First-principles data

Compound & Case & Functional & Hole eff. mass (directional harmonic avg.) [mₑ] & E$_{strain}$ [meV/atom] & σ (uniaxial, tension positive) [GPa] \\
\hline
cubic aluminum arsenide & uniaxial strain ∥ [110]: -2.4% & DFT-r2SCAN & 0.278 & 5.156 & -3.003 \\